Computed values

SrPtAs2 (space group P2/m)
functional: r2SCAN
remark: without LO-TO splitting
maximum zone-center phonon frequency (no LO-TO splitting): 230 cm-1

CrCoPd2 (space group P4/mmm)
functional: HSE06
remark: doubtful: it relaxed to a cell whose proportions differ from the given one's by over 8%; without LO-TO splitting
maximum zone-center phonon frequency (no LO-TO splitting): 237 cm-1

TaMo5 (space group Cmmm), +1% isotropic strain within the (001) plane
functional: LDA
electronic density of states near the Fermi level (within about 0.2 eV): 0.522 states/eV per atom

Ca2PtO4 (space group Imma)
functional: r2SCAN
directional harmonic mean hole mass ⟨1/mh*⟩⁻¹: 1.658 m0

2H-Si0.5Ge0.5, under 6 GPa
functional: PBEsol
calculated energy gap: 0.23 eV
experiment: Si0.5Ge0.5 (alloy, amorphous): optical gap = 1.43 eV (film, hydrogenated a-Si,Ge:H, about 50 at.% Ge, magnetron sputtered, Tauc plot)

CdSc2SeTe3 (space group P1)
functional: LDA
me*: 1.03 m0

GeCu2O4 (space group C2/c), -1.2% strain applied along the [100] axis
functional: PBEsol
remark: without LO-TO splitting
maximum zone-center phonon frequency (no LO-TO splitting): 735 cm-1

MgBe2SeS2 (space group Cc), -1.2% strain applied along the [001] axis
functional: r2SCAN
wavenumber of the lowest-lying optical phonon at the Brillouin zone centre (negative if imaginary): 94.37 cm-1

Nb2HgCl6 (space group C2/m)
functional: r2SCAN+D3(BJ)
remark: without LO-TO splitting
maximum zone-center phonon frequency (no LO-TO splitting): 377 cm-1

AlB2N2P (space group I-4m2)
functional: PET-OMAD-S (machine-learned potential)
incompressibility: 204 GPa

KSbO2 (space group C2/c)
functional: LDA
cell volume per atom: 17.1 Å^3/atom

CsLuSSe (space group R3m)
functional: PET-OMAD-S (machine-learned potential)
incompressibility: 41 GPa

Pt5GaP (space group P4/mmm), -3% strain applied along the [110] axis
functional: SevenNet-l3i5 (machine-learned potential)
remark: without LO-TO splitting
maximum zone-center phonon frequency (no LO-TO splitting): 330 cm-1

Zr2PdAl3 (space group R-3m), +1.5% uniaxial strain along [1-100]
functional: EAM (force field)
remark: doubtful: it relaxed to a cell whose proportions differ from the given one's by over 8%; without LO-TO splitting
maximum zone-center phonon frequency (no LO-TO splitting): 384 cm-1

La2AgSi (space group Pmmm)
functional: optB88-vdW
electronic density of states near the Fermi level (within about 0.2 eV): 0.806 states/eV per atom
average electron speed at the Fermi level: 3.286 10⁵ m/s

TaSiTe (space group P4/nmm)
functional: SCAN+rVV10
cell volume per atom: 20.8 Å^3/atom

Zn6S2TeSe3 (space group P1)
functional: HSE06
calculated energy gap: 2.45 eV

SrCaAl (space group P4/nmm), on the lattice of SrCaZn
functional: HSE06
wavenumber of the lowest-lying optical phonon at the Brillouin zone centre (negative if imaginary): 73.88 cm-1

Ni5Al3 (space group Cmmm)
functional: optB88-vdW
electronic density of states near the Fermi level (within about 0.2 eV): 0.498 states/eV per atom

LaLuTa2O8 (space group C2)
functional: WC
calculated direct band gap: 4.120 eV

BeZnO2 (space group I-42d), +0.5% biaxial strain in the (100) plane
functional: PET-OMAD-S+D3(BJ) (machine-learned potential)
E_strain: 0.294 meV per atom
average in-plane stress (tensile positive): 1.055 GPa

PdPtNi2GeSi (space group P4mm), -2.4% strain applied along the [110] axis
functional: rVV10
cell volume per atom: 13.7 Å^3/atom

Co2Zn2Ge (space group P-3m1)
functional: HSE06
incompressibility: 145 GPa

Ba2LuPO6 (space group Fm-3m), +1.6% (001) biaxial strain, out-of-plane dimension fixed
functional: optPBE-vdW
calculated energy gap: 3.74 eV

BePb3S2Te2 (space group R3m)
functional: PET-OMat-S (machine-learned potential)
E_form: -0.33 eV/atom

KCdP (space group P-6m2)
functional: HSE06
E_form: -0.38 eV/atom

PbHgSTe (space group Pmm2)
functional: PET-OMAD-S (machine-learned potential)
remark: without LO-TO splitting
maximum zone-center phonon frequency (no LO-TO splitting): 215 cm-1

iridium diselenide (space group P42/mnm)
functional: PBEsol
electronic density of states near the Fermi level (within about 0.2 eV): 1.103 states/eV per atom

ZrV3C4 (space group Pm-3m)
functional: PET-OMAD-S (machine-learned potential)
polycrystalline shear modulus in the Voigt-Reuss-Hill approximation: 169.3 GPa
E_VRH: 421.1 GPa
second-order elastic constant C11: 554.8 GPa
second-order elastic constant C12: 132.5 GPa
second-order elastic constant C44: 146.1 GPa
ν (Hill average): 0.243

Mo4SnPN2 (space group P-6m2), with the lattice vectors of Ti4SnPN2
functional: HISS
electronic density of states near the Fermi level (within about 0.2 eV): 0.352 states/eV per atom

In4S2Te3Se (space group P1)
functional: r2SCAN
remark: doubtful
directional harmonic mean hole mass ⟨1/mh*⟩⁻¹: 0.507 m0

WC-type molybdenum monocarbide
functional: HSE06
calculated energy gap: 0.00 eV
experiment: MoC (NaCl type, Fm-3m): band gap = 0 eV (a metal, no gap)